Computed values

Formula; Case; Functional; Remark; Minimum harmonic wavenumber among the band's modes [cm⁻¹]; Highest harmonic normal-mode frequency within the band [cm⁻¹]
α-cristobalite SiO2(101) surface with 4.9 single silanol groups per nm²; band of the antisymmetric C-H stretch of CH3 bonded to C (4 modes per cell) at the reacting site after the step O-H* + SiMe3(NEt2) → O-SiMe2(NEt2)* + CH4, 1.6 nm² supercell; r²SCAN+rVV10; "such values missed their lab check in r2SCAN+rVV10; the product may have lower forms"; 3095; 3110